Calculated properties

hexagonal La2O3 (P-3m1), Hf on La's site next to N on O's site, charge +1, spin 1/2, on the O site with 6 La at a mean 2.73 Å, about C1 symmetry, nucleus: La with 6 O at 2.35 to 2.75 Å and 1 N at 2.82 Å, 2.82 Å from the atom with the most spin by r2SCAN on HSE06 geometries (remark: this charge is never the stable one; the isotropic part lacks core polarization) → isotropic HFCC for lanthanum-139 22.6 MHz, b(¹³⁹La) (A∥ = a_iso + 2b) 14.7 MHz